According to r2SCAN+rVV10, the (11-20) surface plane of Zr3Pd4 (space group R-3) has a work function φ of 4.0 eV.
At the DFT (r2SCAN) level, the (01-11) surface plane of Pt2Au (space group P-3m1) shows a work function φ of 5.6 eV.
At the DFT (r2SCAN) level, the (01-12) surface plane of YNi6Ge4 (space group R-3m) shows a work function φ of 3.7 eV.
At the DFT (LDA) level, the (321) surface plane of Mo5Cr4 (space group I4/mmm) (non-spin-polarized) shows a work function φ of 4.3 eV.
At the DFT (r2SCAN) level, the (210) surface plane of antiperovskite Pr3InN (space group Pm-3m) shows a work function φ of 2.8 eV.
At the DFT (r2SCAN) level, the (100) surface plane of MnGa2 (space group P4/mmm) shows a work function φ of 4.2 eV.
According to DFT (r2SCAN), the (170) surface plane of YCu2Sb2 (space group Cmcm) has a work function φ of 4.3 eV.
According to DFT (r2SCAN), the (221) surface plane of LaPt3 (space group Pm-3m) has a work function φ of 3.9 eV.
According to DFT (r2SCAN), the (150) surface plane of La2Rh4In3 (space group Cmce) has a work function φ of 3.4 eV.
According to DFT (r2SCAN), the (10-12) surface plane of Ce3Bi2S (space group P-3m1) has a work function φ of 3.2 eV.
At the DFT (r2SCAN) level, the (010) surface plane of CeRuRh (space group Imma) shows a work function φ of 3.1 eV.
According to DFT (r2SCAN), the (221) surface plane of Ho2MgGe2 (space group P4/mbm) has a work function φ of 3.7 eV.
According to DFT (r2SCAN), the (301) surface plane of Ni4Cu4Zn (space group I4/mmm) has a work function φ of 4.9 eV.
At the DFT (r2SCAN) level, the (241) surface plane of Sc6Zr2N (space group C2/c) shows a work function φ of 3.4 eV.
At the DFT (r2SCAN) level, the (21-1) surface plane of LiPd3Si2 (space group P21/m) shows a work function φ of 4.4 eV.
According to DFT (r2SCAN), the (0001) surface plane of Y2Co3Si (space group R-3m) (non-spin-polarized) has a work function φ of 2.5 eV.